DFT results

At the B3LYP-D4/C-PCM with no outer waters level, [Ni(C3H5O3)(H2O)4]⁺ dissolved in water (octahedral, triplet, ligand bound by 1 alcohol OH and 1 carboxyl O, protonated at coordinated alcohol O; ligand, in any protonation state: L-lactate) shows a bond length from Ni to the ligand's carboxyl O of 2.016 Å, a bond length from Ni to the ligand's alcohol OH of 2.069 Å, a shortest bond length from Ni to water of 2.085 Å and a longest bond length from Ni to water of 2.108 Å.
According to HSE06, the Cu_{Al} defect in corundum (Al2O3) (charge 0, spin 1, about C3 symmetry, nucleus: Al with 6 O at 1.84 to 1.98 Å, 3.24 Å from the atom with the most spin, mean of 3 alike) has a quadrupole coupling eQVzz/h of ²⁷Al of 2.14 MHz, a field-gradient asymmetry η of 0.49, a net spin on the atom (in its Voronoi cell) of 0.001 electrons and a net d spin on the atom (in its PAW sphere) of 0.001 electrons.
According to rev-vdW-DF2, the reaction Ir(CH2CHCHCH2)Cp(g) + 15/2 chd(g) → Ir(s) + 17/2 C6H6(g) + 4 H2(g) + 3 CH4(g) (chd: 1,3-cyclohexadiene) (remark: this method missed its lab check, putting depositions too far uphill) has an electronic reaction energy of -6.46 eV, a reaction free energy with each gas at 1 bar (200 °C) of -11.32 eV, a reaction free energy with each gas at 1 bar (300 °C) of -12.13 eV and a reaction free energy with each gas at 1 bar (400 °C) of -12.96 eV.
According to optB88-vdW//r2SCAN+rVV10, an inhibitor layer of benzenethiol (bound by PhSH + NH2* → C6H5S* + NH3) on a-Si3N4 with 4.3 NH2/nm² and 4.3 NH/nm² (1.16 nm² periodic slab model) (remark: r2SCAN+rVV10 missed its lab check on layers' densities and losses; one patch of a glass that a learned potential made; the slab has a lower form; this layer may not form) has a saturation coverage (until sites run out or further molecules gain over 0.6 eV less than the first) of 3.4 molecules per nm².
At the r2SCAN molecular dynamics level, the recoil ejection of O from the surface of initially bare TiN(100), then modified (N replaced by O: 8.4 per nm²) (O atom 0.18 Å below the topmost atom, with 5 O-Ti bonds to the surface, 9.712 eV recoil along the outward surface normal, 0.71 nm² cell, 0 K, single trajectory) shows a rise of the O (at 5.03 fs) of 0.54 Å, a rise of the O (at 10.28 fs) of 1.08 Å, a rise of the O (at 15.07 fs) of 1.52 Å, a rise of the O (at 21.73 fs) of 2.05 Å, a rise of the O (at 29.98 fs) of 2.58 Å and a rise of the O (at 38.29 fs) of 3.02 Å.
According to BEEF-vdW on rev-vdW-DF2 geometries, an ordered monolayer of the phosphonic acid C4H11O3P (R-PO(OH)2 → RPO3* + H2, R = butyl) on bare Cu(100) surface (remark: not checked against measurements; a small difference, which magnifies errors) has a reaction energy per added molecule (on going from 3.94 to 4.51 per nm², negative if favourable) of 1.9 eV and a reaction energy per added molecule (on going from 4.51 to 5.26 per nm², negative if favourable) of 5.1 eV.
At the r2SCAN-D4//ωB97X-D3(BJ) level, the gas-phase dissociative electron attachment e⁻ + MoCl3(NCMe) → MoCl2(NCMe)⁻ + Cl (NCMe: acetonitrile) (remark: not checked against measurements; a ground state's spin is unsure) shows a thermochemical threshold energy at 0 K of 1.37 eV.
According to r2SCAN, an O atom (bonded to 2 Ga and 2 Zn; 3.05 Å from the defect) at interstitial H (charge -1; as a hydroxyl; nearest metals Ga at 2.2 Å, Ga at 2.4 Å, Zn at 2.4 Å, Zn at 2.6 Å and Zn at 2.7 Å) in amorphous Ga-Zn oxide (Ga:Zn = 1:1) (remark: not checked against measurements; a learned potential made the glass; metals trap two of the electrons, and in HSE06 such forms are almost never as stable as charge +1; includes a lasting rearrangement of the glass; without the cell's charged background, about 0.2 eV higher per unit of positive charge; with the core hole its sign may differ) has an initial-state O 1s binding-energy shift (relative to its element's mean in the defect-free film) of 0.12 eV and an initial-state O 1s binding-energy shift (relative to the same atom without the defect) of 0.02 eV.
According to a collision-limit estimate on r2SCAN-D4//PBE0-D3(BJ) with Lindemann falloff, the gas-phase reaction Al(C2H5)Cl2 → Al(C2H5)Cl + Cl (remark: not checked against measurements) has a log10 of an upper bound on the rate constant in s⁻¹ (300 °C, in 100 Pa of N2) of -27.3.
According to HSE06 on r2SCAN geometries, an O atom (bonded to 2 In and 2 Ga; 3.49 Å from the defect) at interstitial H (charge -1; as a hydroxyl; nearest metals Ga at 2.5 Å, Ga at 2.5 Å, Ga at 2.5 Å, In at 2.5 Å and Ga at 3.1 Å) in amorphous In-Ga oxide (In:Ga = 1:1) (remark: such values missed their lab check; a learned potential made the glass; metals trap two of the electrons, and in HSE06 such forms are almost never as stable as charge +1; includes a lasting rearrangement of the glass) has a quadrupole coupling C_Q of ¹⁷O of -2.48 MHz.
According to PBEsol on r2SCAN+rVV10 geometries, a freestanding HfO2 membrane with (100) faces and 6 cation layers, derived from the monoclinic P21/c polymorph (27 Å² surface cell, 3 H2O added to each of the top and bottom faces) (remark: not checked against measurements; some molecules are loosely bound and turn easily; sensitive to the arrangement of H) has a magnitude of the difference between its faces' vacuum levels of 1.22 eV.
According to DD-PBE0 on HSE06 geometries, the N_{Si}–Au_{Si} complex in Si (charge -1, spin 1/2, about Cs symmetry, nucleus: Si with 4 Si at 2.31 to 2.36 Å, 3.83 Å from the atom with the most spin, mean of 2 alike) has a net spin on the atom (in its Voronoi cell) of 0.019 electrons.
At the B3LYP-D4/C-PCM level, the intermediate in the aqueous oxidation of the Si-Ge bond of Si(GeH3)2(OH)-GeH3 (a cluster model of SiGe) by HO2⁻ (3 further explicit waters, etchant at 1 mol/L, multistep oxidation; at this point: adduct) shows a Si-Ge distance (bond to the leaving group) of 2.425 Å.
At the r2SCAN level, MnP-type NiSi (remark: not checked against measurements) shows a Fermi surface area summed over both spins of 24.4 Å⁻², a mean Fermi velocity of 7.55 ×10⁵ m/s and a density of states at the Fermi level of 0.248 states/(eV atom).
At the RPBE ΔSCF on r2SCAN+rVV10 geometries level, an N atom (bonded to 3 C) of gaseous N,N'-diisopropyl-N'',N''-dimethylguanidine (Hguan) (in the isolated-molecule limit) shows a core-level N 1s binding energy (from the vacuum level, calibrated to one measured line) of 404.63 eV and a core-level N 1s binding-energy shift (relative to N bonded to 3 H in gaseous NH3) of -0.89 eV.
According to LDA, wurtzite AlN with Y on 8.33% of the cation sites (stress-free, one quasi-random Al44Y4N48 cell, single domain) (remark: not checked against measurements) has a piezoelectric constant e33 of 1.87 C/m², a piezoelectric constant e31 of -0.73 C/m², a piezoelectric constant e15 of -0.38 C/m² and a piezoelectric constant e31,f of a clamped film of -1.45 C/m².
At the r2SCAN-D4//ωB97X-D3(BJ) level, electron attachment to an isolated Mn(O2CH)2 molecule with dissociation into neutral Mn(O2CH) and the O2CH⁻ anion (remark: not checked against measurements) shows a thermochemical threshold energy at 0 K of 1.35 eV.
According to r2SCAN ΔSCF on r2SCAN+rVV10 geometries, a Si atom (in ClSi; bonded to Cl, and to 3 Ru of the surface) of reacted SiH3Cl (split into ClSi (on Ru) and 3 × H (on Ru)) on clean Ru(0001) surface (coverage 0.99 × 10¹⁴ cm⁻²) (remark: its lab check passed, but had no case like this; other products may be lower) has a core-level Si 2p3/2 binding energy (from the Fermi level, calibrated to one measured line) of 99.77 eV.
According to scalar-relativistic ωB97M-V, the Te + La system (two neutral atoms in free space) (lowest electronic state found, unrestricted calculation) (remark: unlike r2SCAN's) has a net number of unpaired spins (1.1 Å apart) of 1, a net number of unpaired spins (1.3 Å apart) of 1 and a net number of unpaired spins (1.8 Å apart) of 1.
According to RPBE//r2SCAN+rVV10, pyridine adsorbed on disordered RuO2 layer on Ru(0001), with 3.8 OH per nm² (a model of ruthenium's native oxide) (1.57 nm² periodic slab model) (remark: not checked against measurements; includes a rearrangement of the surface; its electronic state is in doubt; one patch of a glass that a learned potential made) has a molecular adsorption energy (negative if bound) of -0.31 eV.
According to ωB97M-V/SMD//B3LYP-D4 with 12 explicit outer waters plus a DLPNO-CCSD(T) correction found without them, the reaction [WO2(OH)2(H2O)2] + C6H6O3 ⇌ [WO2(C6H5O3)(OH)(H2O)] + 2 H2O in aqueous solution (ligand, in any protonation state: maltolate) (remark: not checked against measurements, and ωB97M-V/SMD's mean absolute error on binding constants is 1.8 log units) has a log10 of the equilibrium constant at 25 °C of 7.7.
At the ωB97M-V/SMD//B3LYP-D4 with no outer waters level, aqueous [RuF4(H2O)2]²⁻ (octahedral, singlet) shows a HOMO energy of -6.620 eV, a LUMO energy (may be a diffuse state) of 0.918 eV, a continuum solvation energy of -963.5 kJ/mol and a dipole moment (about the center of mass) of 8.88 D.
At the r2SCAN+rVV10 level, HCl-modified hydroxylated α-cristobalite SiO2(101), starting from 4.9 single silanols per nm² and adsorbing 4.9 HCl per nm² (in-plane supercell area: 1.63 nm2) shows a mean Bader charge before the modification (surface Si bonded to 1 Cl of the added atoms) of 3.35 e, a mean Bader charge after the modification (surface Si bonded to 1 Cl of the added atoms) of 3.29 e, a mean length of the intact back bonds to O before the modification (surface Si bonded to 1 Cl of the added atoms) of 1.617 Å and a mean length of the intact back bonds to O after the modification (surface Si bonded to 1 Cl of the added atoms) of 1.612 Å.
At the r2SCAN on PBEsol geometries level, a random distribution of silicon vacancies in TiSi2 in Cmcm (defect-to-lattice-site ratio 3.0:100, corresponding to 5% of the silicon positions) shows a density of states at the Fermi level of 0.30 states/(eV atom).